TASK run on near-interface Si dangling bond (three N neighbours) with an extra S, SiO2 on Si3N4, 6.8 angstroms inside the Si3N4 (amorphous) from interface 1 (remark: one site in one model; shallow levels aren't counted; a lower structure may be missing; the passivant also bonds to other atoms) finished: stable charge with the Fermi level at the VBM of amorphous Si3N4 = 1 e, stable charge with the Fermi level at the CBM of amorphous Si3N4 = -3 e